Calculated properties

Crystal; Space group; Case; Functional; Remark; E_surf [J/m2]
Fe5Ga(100) surface; C2/m; t_film = 13.8 Å; HSE06 hybrid DFT; doubtful: it includes the strain energy of another functional's geometry; 2.07
CrLiSe2(10-10) surface; P-3m1; t_film = 9.5 Å; r2SCAN meta-GGA; -; 0.72
CoIr(0001) surface; R-3m; t_film = 8.3 Å; r2SCAN meta-GGA; -; 1.71
InRhY(10-10) surface; P-62m; t_film = 6.4 Å; r2SCAN meta-GGA; -; 1.36
GeIn2N4Zn(100) surface; I-42m; t_film = 9.5 Å; HISS; doubtful: it includes the strain energy of another functional's geometry; 2.84
VNbO4; Cmm2; (010) surface, 10.0 Å film; PET-OMat-S (machine-learned potential); -; 0.55
BaInP(100) surface; P4/nmm; t_film = 11.3 Å; HSE06 hybrid DFT; doubtful: it includes the strain energy of another functional's geometry; 0.59
Al2Se3 (aluminum selenide); Imm2; (110) slab, t_film = 7.3 Å; r2SCAN meta-GGA; -; 0.46
CoFeNi(001) surface; Pnma; t_film = 3.7 Å; MEAM (force field); -; 2.23
PdZn5(010) surface; Amm2; t_film = 8.4 Å; MACE-MPA-0 (machine-learned potential); -; 0.82
Cu3Ni3Ti2(10-10) surface; R32; t_film = 9.8 Å; DFT-LDA; doubtful: it includes the strain energy of another functional's geometry; 2.74
Ca3Sn(10-10) surface; P63/m; t_film = 12.4 Å; DFT (PBEsol); -; 0.73
Al2HfTi2(100) surface; P4/mbm; t_film = 11.1 Å; HSE06 hybrid DFT; doubtful: it includes the strain energy of another functional's geometry; 2.12
ScHfRuCo; F-43m; (110) surface, 6.7 Å film; DFT (PBEsol); -; 2.26
LaMgPd4Sc2(11-20) surface; R-3m; t_film = 4.6 Å; r²SCAN+D3(BJ)-ATM; doubtful: it includes the strain energy of another functional's geometry; 1.30
Ta5W3; P4/mmm; (110) surface, 4.6 Å film; DFT (PBEsol); -; 2.98